Simulation summary

Task: estimate the r2SCAN meta-GGA result for the point defect As_N in LaCN2F (No. 63) (1 out of 20) (remark: doubtful: the cell isn't fully relaxed).
Answer: energy of substitution 3.96 eV

Task: estimate the mBEEF result for the point defect Pd_Ti in A15 AuTi3 (1 out of 24) (remark: doubtful: it includes the strain energy of another functional's geometry).
Answer: energy of substitution -0.43 eV

Task: estimate the OFR2 result for the point defect Cu_Si in B2 iron monosilicide (1 out of 16) (remark: doubtful: it includes the strain energy of another functional's geometry).
Answer: energy of substitution 0.93 eV

Q: What does MACE-MPA-0 (machine-learned potential) give for the point defect Cu_Zn in β-NaFeO2-type zinc germanium nitride (1 out of 8)?
A: The energy of substitution is 1.83 eV.

Q: What does DFT-LDA give for the point defect Ga_Si in ordered Ti5Ge1.5Si1.5 (No. 189) (1 out of 6) (remark: doubtful: it includes the strain energy of another functional's geometry)?
A: The energy of substitution is 0.87 eV.

Q: What does HSE06 hybrid DFT give for the point defect Zn_Cd (site 2 of 3) in Cd3PCl3 (No. 6) (1 out of 12)?
A: The energy of substitution is -0.17 eV.

Q: What does DFT (PBEsol) give for the point defect Si_Ge (8-fold site) in Pd25Ge9 (No. 147) (1 out of 9)?
A: The energy of substitution is -0.65 eV.

Q: What does HSE06 hybrid DFT give for the point defect Cr_Mn in L21 Ru2MnSb (1 out of 8) (remark: doubtful: it includes the strain energy of another functional's geometry)?
A: The energy of substitution is 0.23 eV.

Task: estimate the SevenNet-0 (machine-learned potential) result for the point defect Mn_Mg in PtMg2 (No. 140) (1 out of 16).
Answer: energy of substitution 1.00 eV

Q: What does r2SCAN meta-GGA give for the point defect Au_Mg in BaMgF4 (barium magnesium fluoride) (No. 63) (1 out of 4)?
A: The energy of substitution is 9.22 eV.

Task: estimate the HSE06 hybrid DFT result for the point defect In_Ta in L12 Rh3Ta (1 out of 8) (remark: doubtful).
Answer: energy of substitution 1.63 eV

Task: estimate the r2SCAN+rVV10 result for the point defect Ge_Ga in GaAuHf4N2 (No. 187) (1 out of 4).
Answer: energy of substitution -0.07 eV

Task: estimate the r2SCAN+rVV10 result for the point defect P_Sb in SnVHf10Sb4 (No. 5) (1 out of 8) (remark: doubtful: it includes the strain energy of another functional's geometry).
Answer: energy of substitution -0.69 eV

Q: What does WC give for the point defect S_Sb in Zn2BaSb2 (No. 139) (1 out of 10) (remark: doubtful: it includes the strain energy of another functional's geometry)?
A: The energy of substitution is -1.09 eV.

Q: What does r2SCAN meta-GGA give for the point defect Zr_Hf in InMn4Hf (No. 216) (1 out of 4)?
A: The energy of substitution is -0.25 eV.

Q: What does r2SCAN+rVV10 give for the point defect Fe_Co in NiCoB (No. 43) (1 out of 8) (remark: doubtful: it includes the strain energy of another functional's geometry)?
A: The energy of substitution is 0.22 eV.

Q: What does WC give for Mg substituting for Ca in Ca2LaIn9 (P4/mmm) (1 in 4) (remark: doubtful: it includes the strain energy of another functional's geometry)?
A: The energy of substitution is 1.41 eV.

Task: estimate the r2SCAN meta-GGA result for the point defect Si_In in InSr3O (No. 221) (1 out of 7).
Answer: energy of substitution 0.04 eV

Task: estimate the optB88-vdW result for the point defect Zn_Cu in Al2CuNb (No. 123) (1 out of 8) (remark: doubtful: it includes the strain energy of another functional's geometry).
Answer: energy of substitution -0.03 eV

Task: estimate the r2SCAN meta-GGA result for the point defect Se_Te in AlAgSTe (No. 24) (1 out of 8).
Answer: energy of substitution -0.68 eV

Task: estimate the r2SCAN meta-GGA result for Pd substituting for In in In2Si2O7 (C2/m) (1 in 6).
Answer: energy of substitution 4.83 eV

Q: What does r2SCAN meta-GGA give for the point defect Co_Cu in Bi3CuLa5 (No. 193) (1 out of 4) (remark: doubtful: the cells may be in different spin or electronic states, so their differences needn't come from the stated change)?
A: The energy of substitution is 0.12 eV.

Q: What does OFR2 give for the point defect La_Sr in AuSrSbSe3 (No. 11) (1 out of 4) (remark: doubtful: it includes the strain energy of another functional's geometry)?
A: The energy of substitution is -0.62 eV.

Q: What does rVV10 give for the point defect Ge_Sn in SnMo3S6Se2 (No. 156) (1 out of 4)?
A: The energy of substitution is -0.32 eV.

Q: What does SevenNet-0 (machine-learned potential) give for the point defect Al_Si (next to 3 Ge and 1 Si) in ordered Si0.5Ge0.5 (No. 8) (1 out of 18)?
A: The energy of substitution is 0.11 eV.

Task: estimate the DFT (PBEsol) result for a vanadium dopant on a W site (site 1 of 2) in ordered W1.5Mo1.5Al (No. 25) (1 out of 12).
Answer: energy of substitution -0.39 eV

Task: estimate the r2SCAN+rVV10 result for the point defect Ag_Cu in HgCu2SiS2Te2 (No. 5) (1 out of 8).
Answer: energy of substitution 0.22 eV

Q: What does MACE-MPA-0 (machine-learned potential) give for the point defect Mn_Ni (4-fold site) in Ni3CoCa2As4 (No. 21) (1 out of 9)?
A: The energy of substitution is 0.24 eV.

Task: estimate the r2SCAN meta-GGA result for Pd substituting for Au (5-fold site) in LaAu3In4 (P4/mmm) (1 in 12).
Answer: energy of substitution -0.16 eV

Task: estimate the N12 result for the point defect Si_As in TiBaAs2O8 (No. 12) (1 out of 8) (remark: doubtful: it includes the strain energy of another functional's geometry).
Answer: energy of substitution -2.46 eV

Q: What does r2SCAN+D3(BJ) give for the point defect Se_As (site 1 of 2) in HfMgAs2 (No. 160) (1 out of 32)?
A: The energy of substitution is -0.83 eV.

Task: estimate the vdW-DF-cx result for the point defect N_S (site 4 of 5) in PtSn3S7Se (No. 8) (1 out of 14) (remark: doubtful: it includes the strain energy of another functional's geometry).
Answer: energy of substitution 2.64 eV